First-principles data

CdHgZn2S4 [P3m1], antimony dopant on a zinc site (Sb_Zn) (site 2 of 2), 1 in every 8 substituted | GGA-PBE (remark: doubtful: it includes the strain energy of another functional's geometry) | substitution energy: 2.9 eV
MgZrO3 [R-3] | GGA-PBE | mean electronic relative permittivity: 4.102 | long-wavelength refractive index (mean over directions): 2.025 | birefringence (extraordinary less ordinary index): -0.178
MgZnO2 [R-3m], neutral lithium at an interstitial site (Li_i), -1.6% biaxial strain in the (0001) plane (cubic {111}), 28-atom supercell, referenced to the pure elements | MACE-MPA-0+D3(BJ) (machine-learned potential) | formation energy: 1.6 eV
LaScO3 [P2_1/m] | RPBE (remark: doubtful) | hole mass (harmonic mean over directions): 2.352 m_e
(110)-oriented zinc-blende GaN surface, film 8.0 angstroms in thickness | r²SCAN (remark: doubtful: it includes the strain energy of another functional's geometry) | surface energy: 2.0 J/m²
HfO2, (001) film, around 10 Å in thickness | GGA-PBE | electron affinity: 2.5 eV
Si5C3Ge2 [P3m1], neutral antisite silicon on the carbon sublattice (Si_C) (site 1 of 3), vs. pure elements, 30 atoms/cell | GGA-PBE | formation energy: 0.7 eV
MgCd4STe4 [Cm] | MACE-MPA-0 (machine-learned potential) | shear modulus (Hill average): 12.97 GPa | Young's modulus (Hill average): 34.80 GPa | Poisson's ratio (Hill average): 0.342 | longitudinal speed of sound in a polycrystal: 3.294 km/s | transverse speed of sound in a polycrystal: 1.615 km/s | elastic Debye temperature: 166.8 K